{"formula": "SnGe₄Si₇", "sg": "Cm", "xc": "r2SCAN", "ΔHf [eV per atom]": 0.06}